DFT-r2SCAN predicts that LaAgW$_2$O$_8$ (silver lanthanum tungstate) (No. 82) has a maximum zone-centre vibrational frequency of the computational cell of 925.2 cm-1. r2SCAN+D3(BJ) predicts that InZr$_2$ (No. 194) has an atomic volume of 22.0 Å3/atom.